c-diindium trioxide, substitutional W on the In site adjacent to interstitial O (W_In–O_i), charge state +3, at the In site coordinated by 6 O at 2.13–2.23 Å
functional: DFT (r2SCAN)
remark: such values missed their lab check, which had only other elements
defect-induced change in the 3d binding energy of one indium atom 3.1 Å from the center of the defect (initial-state model, relative to the perfect crystal): 1.27 eV
defect-induced change in the 3d binding energy of one indium atom 3.2 Å from the center of the defect (initial-state model, relative to the perfect crystal): 0.92 eV
defect-induced change in the 3d binding energy of one indium atom 3.4 Å from the center of the defect (initial-state model, relative to the perfect crystal): 1.09 eV
initial-state ΔEB(In 3d), defective minus perfect crystal, for a single atom 3.9 Å from the defect centre (lower signed value of 2 site types there): 1.10 eV
initial-state chemical shift of the indium 3d binding energy, referenced to the perfect lattice, for the atom with the higher value of 2 distinct kinds lying 3.9 Å from the centre of the defect: 1.30 eV